Sc substituting for Y (site 1 of 2) in Y2Te3 (space group Fddd) (1 in 16) was studied in evGW0@PBEsol, where its calculated largest spacing between adjacent energy levels near the Fermi level equals 1.308 eV and its calculated HOMO-LUMO gap equals 1.308 eV.
the orthorhombic Fe2HfSi2 (010) surface (space group Pbcm, no. 57) (13.9 Å thick) was studied in vdW-DF-C09, where its net magnetization equals 0.19 Bohr magnetons per atom.